ZrS2 in P63mc | HSE06+D3 | volume: 23 Å³/atom
FrMnBr3 in P63/mmc, No. 194 | r2SCAN+rVV10 (remark: not the ground state) | volume: 33 Å³/atom
Ba2AuAs in Fm-3m, No. 225 | r2SCAN | volume: 32 Å³/atom
La3Ga2 in I4/mmm, No. 139 | r2SCAN+SOC | volume: 28 Å³/atom
Zr4Ag in I4/mmm | HSE06 | volume: 22 Å³/atom
AlB2N3 in Imm2, -0.5% uniaxial strain along [010] | PBEsol | volume: 7 Å³/atom
CuGa3As2Se2 in P-4m2 | LDA | volume: 22 Å³/atom
Sc3HgGa2 in P4/mmm | PBEsol | volume: 19 Å³/atom